## Ti<sub>5</sub>CuSb<sub>2</sub> [#140]
LDA results
electronic density of states near the Fermi level (within about 0.4 eV): 1.216 states/eV per atom

## Ti<sub>3</sub>Mo<sub>2</sub>, (0001) film, ~9 Å thick ({111} of the parent cubic lattice), outermost Ti replaced by V
LDA results
electronic density of states near the Fermi level (within about 0.2 eV): 1.483 states/eV per atom
maximum local spin moment: 0.000 μ_B
spin polarisation near the Fermi level: -2.23 %

## Ti<sub>3</sub>InAl<sub>2</sub> [#123], (110) facet, 6.1 Å thick film
r2SCAN+SOC results
vacuum work function: 4.16 eV

## RuSn2 [I4/mcm], Fe substituting for Sn, 1 in 16
HSE06 results
electronic density of states near the Fermi level (within about 0.4 eV): 0.441 states/eV per atom
spin polarisation near the Fermi level: 0.48 %
total magnetization of the cell: 3.668 μ_B
maximum local spin moment: 3.501 μ_B

## In<sub>4</sub>Ga<sub>2</sub>Se<sub>5</sub>S [#156], neutral antisite sulfur on the selenium sublattice (site 2 of 5), 36-atom supercell
HSE06+D3(BJ) results
calculated maximum bandgap in the neighbourhood of the Fermi energy: 1.260 eV
calculated electronic gap between occupied and empty levels: 1.260 eV

## Ru₄IrNiAl₄ [P4mm]
r2SCAN-L results
remark: doubtful: it includes the strain energy of another functional's geometry
E<sub>f</sub>: -0.50 eV per atom

## BaCdOSe [#186], indium dopant on a cadmium site, sublattice concentration 1/8
vdW-DF2 results
remark: doubtful: it includes the strain energy of another functional's geometry
substitution energy E<sub>sub</sub>: 0.78 eV

## Y<sub>2</sub>PbTe<sub>4</sub> [#12]
PBEsol results
average volume per atom: 35.1 Å³ per atom

## KLi<sub>2</sub>As [#166], (11-20) facet, 11.0 Å thick film
r2SCAN results
specific surface energy: 0.69 J/m²

## ordered In<sub>0.25</sub>Ga<sub>0.75</sub>Se [#8], sheet, layer count 2
r2SCAN+D3(BJ) results
remark: doubtful
VBM depth below vacuum: 5.89 eV

## SnSe, (110) film, approximately 8 Å thick, with Te on the outermost Se sites
LAK results
calculated VBM–CBM gap: 0.00 eV

## Au<sub>2</sub>Ag<sub>8</sub>In [#12], (110) facet, 7.9 Å thick film
TM results
vacuum work function: 4.25 eV

## Ba4Ag2N, (010) film, about 12 Å thick (on the ordered crystal's own axes)
HSE06 results
vacuum work function: 2.13 eV

## CaMg<sub>5</sub>Y<sub>4</sub> [#123], (110) facet, 10.7 Å thick film
PBEsol results
electronic density of states near the Fermi level (within about 0.2 eV): 1.150 states/eV per atom

## AgAlO<sub>2</sub> [#33], phosphorus dopant on an oxygen site (3-fold site), sublattice concentration 1/16
PBEsol results
total magnetization of the cell: 1 μ_B
maximum local spin moment: 0.199 μ_B

## Sc<sub>2</sub>Ni<sub>2</sub>Si [#71]
r2SCAN results
lattice parameter a: 3.916 Å
b: 4.972 Å
cell parameter along the c axis: 7.836 Å
crystal density: 5.125 g/cm³
average nearest-neighbour interatomic distance: 2.483 Å
minimum distance between any two atoms: 2.341 Å

## LaCuGa<sub>3</sub> [#42]
MACE-MPA-0 (machine-learned potential) results
K<sub>0</sub>: 71 GPa

## Sc<sub>3</sub>Zn<sub>8</sub>Al [#160], silicon dopant on an aluminum site, sublattice concentration 1/4
PBEsol results
electronic density of states near the Fermi level (within about 0.4 eV): 0.618 states/eV per atom

## KOsF<sub>6</sub> [#148], (11-20) facet, 11.3 Å thick film
PBEsol results
VBM depth below vacuum: 6.98 eV

## SrZnOTe [#186], (11-20) facet, 6.2 Å thick film
r2SCAN results
specific surface energy: 0.52 J/m²

## Cu3AsSe4 [I-42m], Ru substituting for Cu (site 2 of 2), 1 in 12
BLYP results
remark: doubtful: it includes the strain energy of another functional's geometry
substitution energy E<sub>sub</sub>: 0.21 eV

## InP [#136], (100) facet, 14.3 Å thick film
PBEsol results
conduction band minimum below the vacuum level: 4.24 eV
lab value: InP (F-43m): electron affinity = 4.3 eV ((100) face, cleaned and annealed surface, UV photoemission)

## Mg<sub>5</sub>Pt<sub>6</sub>Al [#71], (001) facet, 6.2 Å thick film
r2SCAN+SOC results
vacuum work function: 4.20 eV

## TiNi<sub>2</sub>Al [#194], thallium dopant on an aluminum site, sublattice concentration 1/8
r2SCAN+SOC results
electronic density of states near the Fermi level (within about 0.4 eV): 0.637 states/eV per atom